bare (0001)-oriented β-Si₃N₄ surface, N atom (in C11H22HfN3; bonded to 2 C and Hf) of reacted HfCp(NMe2)3 (split into C11H22HfN3 (on N and Si) and H (on N)), surface concentration Γ = 0.67 nm⁻²
functional: HSE06 ΔSCF on r²SCAN+rVV10 geometries
remark: not checked against measurements; the surface is metastable, as it has a lower form; other products may be lower
N 1s binding-energy shift relative to gas-phase HfCp(NMe2)3 (N bonded to 2 C and Hf), averaged over 3 atoms of this kind: 1.06 eV

anatase titanium dioxide (I4₁/amd), N_O center, total magnetic moment 0 μB for q = +5 and 1 μB for q = +4
functional: r2SCAN
remark: it has rearranged away from the named sites; one charge is never the lowest (negative U); this method missed its lab check
(+5/+4) charge transition level above the VBM: 1.42 eV
(+5/+4) charge transition level below the CBM: 1.11 eV

Sb on the Si site at the coincidence interface between tetragonal MoSi₂(110) and Ta-terminated TaN(0001) in the WC structure, substituting on the most compressed Si site, one solute atom per 0.71 nm², matched at 4:9 surface cells, rotated by 0.1°, TaN strained by 2.8% and 2.5%
functional: r2SCAN
remark: not checked against measurements; an idealized interface, with no sites tried inside the TaN
segregation energy from substitutional solution in the MoSi₂ bulk (negative when the solute is bound): 0.38 eV

a-GaZnO (Ga:Zn = 1:1), O atom (bonded to 2 Ga and 2 Zn; 2.77 Å from the defect) at an O vacancy with one H 4.0 Å away (charge -1; as H on metal; the missing O was bonded to 2 Ga and 2 Zn; the metals nearest to the vacant site are Ga at 1.3 Å, Zn at 1.8 Å, Zn at 2.1 Å, Zn at 3.2 Å and Zn at 3.4 Å)
functional: r2SCAN
remark: not checked against measurements; a learned potential made the glass; metals trap two of the electrons; without the cell's charged background, about 0.2 eV higher per unit of positive charge; with the core hole its sign may differ
initial-state chemical shift of the O 1s binding energy from its mean in the defect-free film: 0.29 eV
initial-state O 1s core-level shift (CLS) from the same atom's binding energy in the pristine structure: 0.15 eV